Simulation summary

| crystal | case | theory | remark | intrinsic coercive field for forward switching, from the steepest slope of the energy path [MV/cm] | intrinsic coercive field from the maximum slope of the switching path, backward [MV/cm] |
|---|---|---|---|---|---|
| polar orthorhombic (Pca21) HfO2 with Al on 3.12% of the cation sites, Y on 3.12% of the cation sites and compensating vacancies on 1.56% of the O sites | stress-free, one quasi-random Hf30AlYO63 cell, uniform polarization reversal with oxygen crossing the cation planes, through Pbcm | DFT-LDA | the same calculation in r2SCAN+rVV10 missed its lab check; real films switch at far lower fields | 16.4 | 16.3 |
| nitrogen-doped polar orthorhombic Hf₀.₅Zr₀.₅O₂ (space group Pca2_1), N on 3.12% of anion sites, compensating V_O on 1.56% of O sites | (001) film at 0% biaxial strain, one quasi-random Hf16Zr16O61N2 cell, uniform polarization reversal with the polar and spacer layers swapping roles | DFT-LDA | the same calculation in r2SCAN+rVV10 missed its lab check; real films switch at far lower fields | 12.2 | 8.4 |
| polar orthorhombic (Pca21) Hf0.5Zr0.5O2 with Er on 6.25% of the cation sites and compensating vacancies on 1.56% of the O sites | (111) film at -2% biaxial strain, one quasi-random Hf15Zr15Er2O63 cell, uniform polarization reversal with the polar and spacer layers swapping roles | DFT-LDA | the same calculation in r2SCAN+rVV10 missed its lab check; real films switch at far lower fields | 8.2 | 6.4 |
| polar orthorhombic (Pca21) ZrO2 with N on 3.12% of the anion sites and compensating vacancies on 1.56% of the O sites | (001) film at -2% biaxial strain, Zr32O61N2 cell, uniform polarization reversal through the tetragonal structure | DFT-LDA | the same calculation in r2SCAN+rVV10 missed its lab check; real films switch at far lower fields | 9.3 | 9.3 |